{"formula": "WNb2CN2", "sg": "Amm2, No. 38", "case": "(0 1 0) surface plane, slab thickness = 8.9 Å", "xc": "DFT-PBE", "average nearest-neighbour interatomic distance [Å]": 2.161, "separation of the film's two opposite outermost atomic planes [Å]": 7.210, "separation of the closest pair of atoms [Å]": 2.098}
{"formula": "KLuF4", "sg": "R-3m", "case": "(11-20) surface, 7.7 Å film", "xc": "DFT-PBEsol", "average nearest-neighbour interatomic distance [Å]": 2.210, "separation of the film's two opposite outermost atomic planes [Å]": 6.312, "separation of the closest pair of atoms [Å]": 2.080}
{"formula": "ordered Al0.5Ga0.5N", "sg": "P3m1, No. 156", "case": "(11-20) surface plane, slab thickness = 7.9 Å", "xc": "DFT-PBE", "average nearest-neighbour interatomic distance [Å]": 1.875, "separation of the film's two opposite outermost atomic planes [Å]": 6.510, "separation of the closest pair of atoms [Å]": 1.784}
{"formula": "Fe2KAs2", "sg": "I4/mmm, No. 139", "case": "(1 0 1) surface plane, slab thickness = 7.2 Å", "xc": "DFT-PBE", "average nearest-neighbour interatomic distance [Å]": 2.522, "separation of the film's two opposite outermost atomic planes [Å]": 6.266, "separation of the closest pair of atoms [Å]": 2.291}
{"formula": "CoVSi", "sg": "Pnma, No. 62", "case": "(1 0 0) surface plane, slab thickness = 5.9 Å", "xc": "DFT-PBEsol", "average nearest-neighbour interatomic distance [Å]": 2.288, "separation of the film's two opposite outermost atomic planes [Å]": 5.662, "separation of the closest pair of atoms [Å]": 2.213}
{"formula": "rock-salt InN", "sg": "Fm-3m", "case": "(001) surface, 11.6 Å film", "xc": "DFT-PBEsol", "average nearest-neighbour interatomic distance [Å]": 2.309, "separation of the film's two opposite outermost atomic planes [Å]": 9.274, "separation of the closest pair of atoms [Å]": 2.302}
{"formula": "ruthenium ditelluride (RuTe2)", "sg": "Pa-3, No. 205", "case": "(0 0 1) surface plane, slab thickness = 6.4 Å", "xc": "DFT-r2SCAN", "average nearest-neighbour interatomic distance [Å]": 2.574, "separation of the film's two opposite outermost atomic planes [Å]": 4.774, "separation of the closest pair of atoms [Å]": 2.559}
{"formula": "FeCo", "sg": "Cmme, No. 67", "case": "(0 1 0) surface plane, slab thickness = 4.0 Å", "xc": "DFT-PBEsol", "average nearest-neighbour interatomic distance [Å]": 2.354, "separation of the film's two opposite outermost atomic planes [Å]": 1.957, "separation of the closest pair of atoms [Å]": 2.310}
{"formula": "GaAlP2", "sg": "Pmc21", "case": "(010) surface, 6.7 Å film", "xc": "DFT-PBE", "average nearest-neighbour interatomic distance [Å]": 2.317, "separation of the film's two opposite outermost atomic planes [Å]": 4.896, "separation of the closest pair of atoms [Å]": 2.272}
{"formula": "NiLaMg2", "sg": "Cmcm, No. 63", "case": "(0 0 1) surface plane, slab thickness = 16.5 Å", "xc": "DFT-PBEsol", "average nearest-neighbour interatomic distance [Å]": 2.742, "separation of the film's two opposite outermost atomic planes [Å]": 15.46, "separation of the closest pair of atoms [Å]": 2.645}
{"formula": "HfO2", "sg": "P42/nmc", "case": "(100) surface, 8.9 Å film", "xc": "DFT-PBEsol", "average nearest-neighbour interatomic distance [Å]": 2.038, "separation of the film's two opposite outermost atomic planes [Å]": 7.242, "separation of the closest pair of atoms [Å]": 1.991}
{"formula": "fcc nickel", "case": "(3 1 1) surface plane, slab thickness = 9.5 Å", "xc": "DFT-PBE", "average nearest-neighbour interatomic distance [Å]": 2.430, "separation of the film's two opposite outermost atomic planes [Å]": 8.249, "separation of the closest pair of atoms [Å]": 2.403}
{"formula": "Pt8Ti", "sg": "I4/mmm, No. 139", "case": "(0 0 1) surface plane, slab thickness = 3.9 Å", "xc": "DFT-PBE", "average nearest-neighbour interatomic distance [Å]": 2.651, "separation of the film's two opposite outermost atomic planes [Å]": 2.047, "separation of the closest pair of atoms [Å]": 2.602}
{"formula": "CoPdOSe", "sg": "R3m, No. 160", "case": "(11-20) surface plane, slab thickness = 6.3 Å", "xc": "DFT-PBE", "average nearest-neighbour interatomic distance [Å]": 1.994, "separation of the film's two opposite outermost atomic planes [Å]": 5.199, "separation of the closest pair of atoms [Å]": 1.797}
{"formula": "B-phase vanadium(IV) oxide", "case": "(0 0 1) surface plane, slab thickness = 18.5 Å", "xc": "DFT-PBE", "average nearest-neighbour interatomic distance [Å]": 1.810, "separation of the film's two opposite outermost atomic planes [Å]": 16.70, "separation of the closest pair of atoms [Å]": 1.671}
{"formula": "PtSnS2Se2", "sg": "C2/m, No. 12", "case": "2D form, 1L", "xc": "PBE+D3(BJ)", "average nearest-neighbour interatomic distance [Å]": 2.473, "thickness d from the bottommost to the topmost atom [Å]": 2.904, "unit-cell parameter a [Å]": 3.686, "b-axis lattice constant [Å]": 6.371}